compound, system, functional, remark, molecular ΔE_ads (negative for binding) [eV]
"methylated amorphous SiO2 (a model of SiOCH), with 2.8 Si-CH3 and 1.4 OH per nm²", "RuO4 adsorbed on a full inhibitor layer of (dimethylamino)trimethylsilane (bound by SiMe3(NMe2) + H* → SiC3H9* + C2H7N; 0.7 per nm²), 1.45 nm² cell", ωB97M-V//r²SCAN+rVV10, not checked against measurements; one patch of a glass that a learned potential made; the slab may have a lower form, -0.58
Ru(0001) (clean surface), "tris(dimethylamino)silane adsorbed on a full inhibitor layer of (dimethylamino)trimethylsilane (bound by SiMe3(NMe2) → SiC5H14N* + ½ H2; 1.9 per nm²), 1.57 nm² cell", optB88-vdW//r²SCAN+rVV10, not checked against measurements, -0.71
a-Si₃N₄ with 4.3 NH₂/nm² and 4.3 NH/nm², "HfI4 adsorbed on a full inhibitor layer of acetic acid (bound by AcOH + NH2* → C2H3O2* + NH3; 4.3 per nm²), 1.16 nm² cell", optB88-vdW//r²SCAN+rVV10, not checked against measurements; one patch of a glass that a learned potential made; the slab has a lower form, -1.33